CoPt4Ni4 [I4/mmm], (100) surface, 15.8 Å film by EAM (force field) -> surface energy 2.77 J/m^2
WRh (100) [Pmma], 13.2 Å film by rev-vdW-DF2 (remark: doubtful: it includes the strain energy of another functional's geometry) -> surface energy 2.85 J/m^2
Sc4Ni5Zn [P4/mmm], (110) surface, 6.6 Å film by PBEsol -> surface energy 1.49 J/m^2
Mg3Hf2TaN6 (100) [C2/m], 6.6 Å film by PBEsol -> surface energy 1.36 J/m^2
FeCu8 [I4/mmm], (001) surface, 7.1 Å film by HSE06 (remark: not the ground state; doubtful: it includes the strain energy of another functional's geometry) -> surface energy 1.39 J/m^2
InNiBi (110) [F-43m], 11.2 Å film by PBEsol -> surface energy 0.68 J/m^2
CrB-type MnB (100), 8.7 Å film by r2SCAN -> surface energy 3.32 J/m^2
Ba2Ag2AsSb (11-20) [P-6m2], 4.7 Å film by PBEsol -> surface energy 0.71 J/m^2
Pd2P (111) [Fm-3m], 13.0 Å film by AM05 (remark: doubtful: it includes the strain energy of another functional's geometry) -> surface energy 0.91 J/m^2
Cu5Al4 (110) [I4/mmm], 22.2 Å film by EAM (force field) -> surface energy 1.24 J/m^2
NiAs-type NbS [P63/mmc], (10-10) surface, 11.3 Å film by r2SCAN -> surface energy 0.86 J/m^2
CsCrTe2 (11-20) [R-3m], 4.1 Å film by HSE06 (remark: doubtful: it includes the strain energy of another functional's geometry) -> surface energy 0.21 J/m^2
Zr3CoGe2 (001) [Pnma], 10.4 Å film by HSE06 (remark: doubtful: it includes the strain energy of another functional's geometry) -> surface energy 1.88 J/m^2
CdHg2S3 (100) [Imm2], 6.2 Å film by HSE06 -> surface energy 0.30 J/m^2
VMo4 (0001) [R-3m], 17.9 Å film by r2SCAN+SOC (remark: doubtful: it includes the strain energy of another functional's geometry) -> surface energy 3.34 J/m^2
Fe6Co (110) [I4/mmm], 4.0 Å film by PBEsol -> surface energy 2.82 J/m^2
Pt2AuAg3 (0001) [P-3m1], 21.2 Å film by PET-OMat-S (machine-learned potential) -> surface energy 0.92 J/m^2
TiPo [P63/mmc], (10-10) surface, 6.4 Å film by r2SCAN+SOC (remark: doubtful: it includes the strain energy of another functional's geometry) -> surface energy -0.02 J/m^2
TaMo (010) [C2/m], 9.0 Å film by HSE06 (remark: doubtful: it includes the strain energy of another functional's geometry) -> surface energy 3.01 J/m^2
VMo2CrN4 (11-20) [P3m1], 4.2 Å film by r2SCAN -> surface energy 2.81 J/m^2
ScPdGa (001) [Pnma], 3.7 Å film by MACE-MPA-0 (machine-learned potential) -> surface energy 1.50 J/m^2
CdO [Fm-3m], (001) surface, 21.2 Å film by LDA (remark: doubtful: it includes the strain energy of another functional's geometry) -> surface energy 0.90 J/m^2; vs experimental value: CdO (Fm-3m): mean surface energy 0.5 J/m² (rough surface enthalpy from heat of dissolution of powder, heat of solution calorimetry)
La3Co (100) [Pnma], 3.5 Å film by HSE06 (remark: doubtful: it includes the strain energy of another functional's geometry) -> surface energy 0.93 J/m^2
BaCo2B2 (101) [I4/mmm], 13.7 Å film by MACE-MPA-0 (machine-learned potential) -> surface energy 1.22 J/m^2
ZnSe (11-20) [R3m], 8.0 Å film by HSE06 -> surface energy 0.33 J/m^2; vs experimental value: ZnSe (F-43m): surface energy 0.6 J/m² ((110) face, fracture energy, fracture experiments)
Cr2AlC (11-20) [R-3m], 4.2 Å film by PET-OMat-S (machine-learned potential) -> surface energy 2.55 J/m^2
Zr2Se [P63/mmc], (11-20) surface, 6.9 Å film by r2SCAN -> surface energy 1.58 J/m^2
CaScTiPt2 (100) [I-4m2], 10.9 Å film by r2SCAN+SOC -> surface energy 1.41 J/m^2
InAlBSb3 (010) [Cm], 8.3 Å film by r2SCAN -> surface energy 0.50 J/m^2
MnCu4S5 (100) [I-4], 16.2 Å film by vdW-DF2 (remark: doubtful: it includes the strain energy of another functional's geometry) -> surface energy 0.85 J/m^2
UWC2 (001) [Pnma], 5.5 Å film by PBEsol -> surface energy 3.44 J/m^2
La5CS4 (110) [I4/m], 19.3 Å film by HSE06 (remark: doubtful: it includes the strain energy of another functional's geometry) -> surface energy 0.77 J/m^2